{"compound": "fluorite-type CuAl₂(110) surface", "space_group": "Fm3̄m", "system": "10.1 Å film", "method": "PBE+D4", "remark": "doubtful", "electronic DOS in a window of about ±0.2 eV centered on the Fermi energy [states/eV per atom]": 0.322}